Simulation summary

Within r2SCAN+U+rVV10 shifted to the HSE06 gap, CsI₆MnY [P312] is found to have a static index of refraction (electronic only) of 1.90, a high-frequency relative permittivity of 3.60, a refractive index n (λ = 589 nm) of 1.96, a Δn(λ → ∞) of 0.028, an optical birefringence at 589 nm of 0.037 and a V-number of 19. AgCeFr₂I₆ [Fm3̄m] was studied in r2SCAN+U shifted to the HSE06 gap, where its static index of refraction (electronic only) equals 1.87, its high-frequency relative permittivity equals 3.49, its refractive index n (λ = 589 nm) equals 1.91, its V-number equals 28, its photon energy hν at the 1 per micron onset of direct absorption equals 4.44 eV and its computed absorption onset energy minus bandgap equals 0.65 eV. C₆H₁₈N₁₆O₆ [P1̄] was studied in r2SCAN+rVV10 shifted to the HSE06 gap, where its static index of refraction (electronic only) equals 1.81, its high-frequency relative permittivity equals 3.28, its refractive index n (λ = 589 nm) equals 1.92, its Δn(λ → ∞) equals 0.570, its optical birefringence at 589 nm equals 0.777 and its photon energy hν at the 1 per micron onset of direct absorption equals 2.90 eV. Ca₂CeS₄ [Pbam] was studied in r2SCAN shifted to the HSE06 gap, where its static index of refraction (electronic only) equals 2.40, its high-frequency relative permittivity equals 5.76, its refractive index n (λ = 589 nm) equals 2.65, its Δn(λ → ∞) equals 0.063, its optical birefringence at 589 nm equals 0.109 and its photon energy hν at the 1 per micron onset of direct absorption equals 2.47 eV. Within r2SCAN shifted to the HSE06 gap + spin-orbit coupling, Cl₃Cs₂IPb [I4mm] is found to have a static index of refraction (electronic only) of 1.88, a high-frequency relative permittivity of 3.53, a refractive index n (λ = 589 nm) of 2.01, a Δn(λ → ∞) of 0.023, an optical birefringence at 589 nm of 0.030 and a photon energy hν at the 1 per micron onset of direct absorption of 2.35 eV. Within r2SCAN shifted to the HSE06 gap, C₂Na₂ [I4₁/acd] is found to have a static index of refraction (electronic only) of 1.63, a high-frequency relative permittivity of 2.64, a refractive index n (λ = 589 nm) of 1.66, a Δn(λ → ∞) of 0.107, an optical birefringence at 589 nm of 0.116 and a V-number of 29. C4H9NOS2 [P-1] was studied in r2SCAN+rVV10 shifted to the HSE06 gap, where its static index of refraction (electronic only) equals 1.73, its high-frequency relative permittivity equals 3.01, its refractive index n (λ = 589 nm) equals 1.76, its Δn(λ → ∞) equals 0.159, its optical birefringence at 589 nm equals 0.169 and its V-number equals 45. Within r2SCAN+rVV10 shifted to the HSE06 gap, LiNa₃Pa₂Se₆ [C2/m] is found to have a static index of refraction (electronic only) of 2.27, a high-frequency relative permittivity of 5.14, a refractive index n (λ = 589 nm) of 2.41, a Δn(λ → ∞) of 0.121, an optical birefringence at 589 nm of 0.161 and a photon energy hν at the 1 per micron onset of direct absorption of 2.25 eV. Within r2SCAN+rVV10 shifted to the HSE06 gap, C₁₄H₁₂ClNO₃S [P1̄] is found to have a static index of refraction (electronic only) of 1.77, a high-frequency relative permittivity of 3.15, a refractive index n (λ = 589 nm) of 1.82, a Δn(λ → ∞) of 0.227, an optical birefringence at 589 nm of 0.259 and a V-number of 24. Within r2SCAN+rVV10 shifted to the HSE06 gap, C₁₈H₁₆Cl₂N₂O₂ [P1̄] is found to have a static index of refraction (electronic only) of 1.76, a high-frequency relative permittivity of 3.11, a refractive index n (λ = 589 nm) of 1.80, a Δn(λ → ∞) of 0.240, an optical birefringence at 589 nm of 0.269 and a V-number of 27. Within r2SCAN+U shifted to the HSE06 gap, BaF₇VZn [P2₁/c] is found to have a static index of refraction (electronic only) of 1.55, a high-frequency relative permittivity of 2.40, a refractive index n (λ = 589 nm) of 1.56, a Δn(λ → ∞) of 0.017, an optical birefringence at 589 nm of 0.018 and a V-number of 76. Ba4Cu3SnO9 [Pm-3n] was studied in r2SCAN shifted to the HSE06 gap, where its static index of refraction (electronic only) equals 2.26, its high-frequency relative permittivity equals 5.12, its refractive index n (λ = 589 nm) equals 2.48, its photon energy hν at the 1 per micron onset of direct absorption equals 2.77 eV, its computed absorption onset energy minus bandgap equals 0.45 eV and its photon energy hν at the 10 per micron onset of direct absorption equals 2.83 eV.